| crystal | space group | functional | shear modulus [GPa] | Young's modulus [GPa] |
|---|---|---|---|---|
| CdZn4S5 | I-4 | r2SCAN | 31 | 81 |
| Be5Te3Se2 | I-4m2 | r²SCAN+rVV10 | 47 | 115 |
| AcMnO3 | Pm-3m | r2SCAN | 98 | 249 |
| SbTeSe3 | P-1 | r²SCAN+rVV10 | 7 | 19 |
| BaZnSb2 | Pnma | r2SCAN | 22 | 56 |
| murdochite-type Ni6MnO8 | Fm-3m, #225 | r²SCAN+U | 96 | 245 |
| Sc3Se2S2 | R-3m | r2SCAN | 23 | 57 |
| GeSbTe3 | R3m, #160 | r²SCAN+rVV10 | 11 | 29 |
| NbV2B4 | Immm, #71 | r2SCAN | 232 | 549 |
| CaPd4Ge2 | P4_2/mnm, #136 | r2SCAN | 39 | 107 |
| Sr14Sn3As12 | R3, #146 | r²SCAN+rVV10 | 27 | 66 |
| BaSr11Al4O16F4 | P422 | r²SCAN+rVV10 | 64 | 160 |
| OsP4 (osmium tetraphosphide) | C222_1, #20 | r2SCAN | 126 | 303 |
| ZnH3CPO4 | R-3, #148 | r2SCAN | 25 | 60 |
| AgIn2AsS2 | I-4m2, #119 | r2SCAN | 19 | 51 |
| Sc3TiNi4 | P4/mmm | r2SCAN | 52 | 136 |
| La3Ti4O12 | Amm2, #38 | r²SCAN+rVV10 | 94 | 242 |
| Nb3TeI7 | P3m1, #156 | r²SCAN+rVV10 | 18 | 44 |
| LiLa3Ti4O12 | Cm | r²SCAN+rVV10 | 89 | 230 |
| Li3Nb3TeO12 | R3, #146 | r2SCAN | 86 | 208 |
| HfZr2N4 | Pnma, #62 | r²SCAN+rVV10 | 104 | 270 |
| CsMg4P3 | P4/mmm, #123 | r2SCAN | 22 | 54 |
| NaInNb(PO4)3 | R3c, #161 | r2SCAN | 44 | 115 |
| Zr2AsS | R3m | r2SCAN | 57 | 149 |